Computed values

Task: estimate the transition-state theory on r2SCAN+rVV10 result for the reaction EtSH → SEt* + H* (by S-H scission, opening one of the surface's Si-O bonds; EtSH = ethanethiol) on amorphous SiO2 surface bearing 4.1 OH groups per nm² (at a gas pressure of 10 Pa, in a 1.45 nm² simulation cell) (remark: this method missed its lab check on sticking probabilities; a lower path may exist; one patch of a glass that a learned potential made; the slab has a lower form; with estimated vibrations).
Answer: log10 of the prefactor of the reaction from the adsorbed state in s⁻¹ (250 °C) 11.4 and log10 of the rate constant of the reaction from the adsorbed state in s⁻¹ (250 °C) -5.6

Task: estimate the rev-vdW-DF2 result for CH2C(O)N* → CH2* + NCO* on Cu(111).
Answer: C-C distance in the transition state (breaking bond) 2.06 Å, magnitude of the transition state's imaginary frequency (rigid slab) 471 cm-1, net Bader charge on the adsorbate in the transition state -1.12 e and zero-point correction to the forward barrier -0.11 eV

Task: estimate the HSE result for Fe at an interstitial site in alpha-Al2O3 in R-3c (charge +1, spin 3/2, about Ci symmetry, nucleus: O with 4 Al at 1.88 to 2.04 Å and 1 Fe at 2.08 Å, 2.08 Å from the atom with the most spin, mean of 2 alike).
Answer: isotropic ¹⁷O hyperfine coupling a -14.8 MHz, axial ¹⁷O hyperfine coupling b (A∥ = a + 2b) -2.75 MHz, quadrupole coupling eQVzz/h of ¹⁷O 1.78 MHz, field-gradient asymmetry η 0.47, net spin on the atom (in its Voronoi cell) 0.038 electrons and net s spin on the atom (in its PAW sphere) 0.005 electrons

Q: What does DD-r2SCAN give for Ti at an interstitial site in m-HfO2 (spin-polarized, total moment 1 μB at charge state +1 and 0 μB at charge state 0) (remark: the spin is unsure; the host also self-traps holes; such values missed their lab check)?
A: The emission width at 0 K (hole capture at charge 0) is 0.47 eV.

Task: estimate the CCSD(T) with measured sublimation enthalpies result for the reaction Mo(CH2CHCH2)Cp(CO)2(g) + 1/8 (CH3)3CNH2(g) → Mo(s) + 11/4 CH3CCH(g) + 1/8 CH3CN(g) + 2 CO(g).
Answer: reaction enthalpy at 298 K 4.68 eV

Q: What does r2SCAN on HSE06 geometries give for C at an interstitial site complexed with a substitutional Au impurity in Si-I (charge 0, spin 3/2, about Cs symmetry, nucleus: Au with 5 Si at 2.48 to 2.64 Å, part of the defect, 3.57 Å from the atom with the most spin) (remark: transition-metal guests' couplings missed their lab check; a state with opposed spins is lower; the ground state is unsure; the orbital term is left out, and may be large)?
A: The isotropic ¹⁹⁷Au hyperfine coupling a is -14.3 MHz and the axial ¹⁹⁷Au hyperfine coupling b (A∥ = a + 2b) is -5.43 MHz.

Q: What does transition-state theory on r2SCAN+rVV10 give for the etch step *AgBr + *Br → AgBr2(g) (the Ag is an adatom, and takes Br from the terrace) on Ag(111) with 0.9 Br per nm² on its terrace (1.15 nm² cell) (remark: not checked against measurements; the products lie above the transition state)?
A: The log10 of the rate constant of crossing the barrier in s⁻¹ (25 °C) is 11.6, the log10 of the rate constant of crossing the barrier in s⁻¹ (250 °C) is 12.0 and the log10 of the rate constant of crossing the barrier in s⁻¹ (600 °C) is 12.1.

Q: What does B2GP-PLYP-D3(BJ)//ωB97X-D3(BJ) give for the reaction PbBr2(g) + e⁻ → PbBr⁺(g) + Br⁻(g) + e⁻ (remark: not checked against measurements)?
A: The thermochemical threshold energy at 0 K is 6.97 eV.

Task: estimate the PBE0-D3(BJ)//ωB97X-D3(BJ) result for the gas-phase dissociative electron attachment e⁻ + Hhfac → CF3CCHC(O)CF3 + OH⁻ (parent molecule: hexafluoroacetylacetone (enol)) (remark: not checked against measurements).
Answer: thermochemical threshold energy at 0 K 3.60 eV

Task: estimate the HSE06 on r2SCAN geometries result for an O atom (bonded to 1 In and 2 Ga; 3.30 Å from the defect) at an O vacancy (charge +2; the missing O was bonded to 3 In and 1 Ga; nearest metals In at 2.0 Å, Ga at 2.2 Å, In at 2.4 Å, In at 2.8 Å and Zn at 3.5 Å) in low-density amorphous structure of InGaZnO4 at 4.75 grams per cubic centimetre (remark: such values missed their lab check; a learned potential made the glass).
Answer: quadrupole coupling C_Q of ¹⁷O 4.78 MHz

Task: estimate the BEEF-vdW on rescaled rev-vdW-DF2 geometries result for Ni-doped Ru(0001) (one substitutional Ni in the topmost layer) (remark: the same calculation in rev-vdW-DF2 missed its lab check on pure metals).
Answer: substitution energy (Ni taken from ferromagnetic solid Ni, Ru returned to solid Ru) -0.05 eV and segregation energy (from the like site 4.2 Å deep, negative if this site is favored) -0.37 eV

Task: estimate the LC-ωPBE-D3(BJ)/SMD//B3LYP-D4 result for neutral Sc–O bond hydrolysis in Sc(OH)F(H2O)–OSc(OH)2(H2O) (Sc2O3 cluster model) in water (pure-water hydrolysis, 3 explicit water molecules added) (remark: this method missed its lab check; the metal has fewer neighbors than in many solids, so may react far more easily than its film; the metal may hold too few waters; ωB97M-V's barriers on metals are below measured ones; forms with a further bridge, which can be much lower, were left out).
Answer: Gibbs energy barrier at 25 °C (largest rise from the reactants or any minimum reached first) 42.6 kJ/mol and log10 of the Eyring rate per bond in s⁻¹ (25 °C, in pure water) 5.3

Q: What does r2SCAN-D4//ωB97X-D3(BJ) give for the reactant complex of the gas-phase ligand exchange Ir(acac)(cod) + BH3 → IrH(cod) + BH2OC(CH3)(CHC(CH3)(O)) (singlet; acac: acetylacetonate, cod: 1,5-cyclooctadiene) (remark: not checked against measurements)?
A: The enthalpy at 298 K relative to the separated reactants is -61.9 kJ/mol.

Q: What does r²SCAN give for Cd on Al's site at the top of the slip by 1/6[11-2] on (111) in Al in Fm-3m (remark: not checked against measurements)?
A: The segregation energy (on the site nearest the fault plane, negative if bound) is -0.069 eV and the change in the fault energy per 1% of sites (estimated for a dilute random solution) is -2.8 mJ/m².

Q: What does r2SCAN ΔSCF give for a Ga atom (neighbours O at 1.83, 1.87, 1.89, 1.89 and 2.21 Å; nearest metal In at 2.82 Å) in amorphous oxide of In and Ga in the atomic ratio 3:1 (pristine structure from quench run 4) (remark: not checked against measurements; a learned potential made the glass)?
A: The core-level Ga 2p binding-energy shift (relative to its element's mean in the defect-free film) is 0.04 eV.

Q: What does r²SCAN give for nitrogen vacancy near the Al2O3/GaN(0001) interface (1.5 Å deep in GaN, interface 1, Ga-face (0001) GaN/Al2O3) (remark: one site in one model; a metastable level in HSE06; the same calculation in HSE06 missed its lab check)?
A: The transition level above valence band of GaN (0/-1) is 2.16 eV.